First-principles data

CrWO4 in Cmmm / r2SCAN+U / theoretical density 7.76 g cm⁻³ / decomposition energy (negative if stable) -28 meV per atom
ScTiH4 in R-3m / rev-vdW-DF2 / theoretical density 3.37 g cm⁻³ / decomposition energy (negative if stable) 19 meV per atom / density of states at the Fermi level 0.38 per eV per atom
Cu4NiRh2SnO8 in #10 / r2SCAN+U / theoretical density 6.66 g cm⁻³ / decomposition energy (negative if stable) 9 meV per atom
BePt4S5 in #119 / r²SCAN / theoretical density 8.85 g cm⁻³ / decomposition energy (negative if stable) 16 meV per atom / crystal binding energy relative to isolated atoms 4.79 eV atom⁻¹
Cu3AuO2 in #166 / r2SCAN+U / theoretical density 8.26 g cm⁻³ / decomposition energy (negative if stable) 109 meV per atom
CsCuWO4 in #216 / r2SCAN+U / theoretical density 4.57 g cm⁻³ / decomposition energy (negative if stable) 104 meV per atom
Cu2ZnGe5P8 in P-4 / r2SCAN+rVV10 / theoretical density 4.36 g cm⁻³ / decomposition energy (negative if stable) 12 meV per atom / crystal binding energy relative to isolated atoms 3.83 eV atom⁻¹
Li2PtAl in #216 / r²SCAN / theoretical density 7.21 g cm⁻³ / decomposition energy (negative if stable) -18 meV per atom / crystal binding energy relative to isolated atoms 3.83 eV atom⁻¹ / density of states at the Fermi level 0.33 per eV per atom